Computed values

Calculations on tetragonal niobium zirconium titanium oxide NbZrTi2O8 in I-4m2, tetragonal with AM05 yield a density of states N(E) averaged over approximately EF ± 0.4 eV of 0.286 states/eV per atom, a degree of spin polarisation around EF of 8.54 % and a largest local magnetic moment (spin contribution) of 0.119 μ_B. With revPBE, we obtain for a sheet of ordered Hf0.5Zr0.5SSe an ionisation energy of 5.76 eV. Calculations on tetragonal CoPtAl2 intermetallic in P4/mmm, tetragonal ((001) plane strained biaxially by +1%) with CHGNet 0.3.0 (machine-learned potential) yield an E_strain of 1.191 meV per atom and a mean in-plane stress σ∥ (positive = tensile) of 1.389 GPa. Calculations on trigonal niobium zirconium carbide NbZrC in P3m1, trigonal with SevenNet-l3i5 (machine-learned potential) yield a compression modulus of 150 GPa.